| Crystal | System | Theory | Remark | Nuclear quadrupole coupling constant C_Q of ⁶⁷Zn [MHz] | Quadrupolar asymmetry parameter η$_{Q}$ |
|---|---|---|---|---|---|
| amorphous Ga-Zn oxide (Ga:Zn = 1:5) | Zn atom (bonded to 4 O; 3.65 Å from the defect) at an O vacancy (charge +2; the missing O was bonded to 1 Ga and 3 Zn; nearest metals Zn at 2.2 Å, Zn at 2.4 Å, Zn at 2.8 Å, Ga at 2.9 Å and Ga at 3.1 Å) | r2SCAN | such values missed their lab check; a learned potential made the glass; includes a lasting rearrangement of the glass | 10.3 | 0.58 |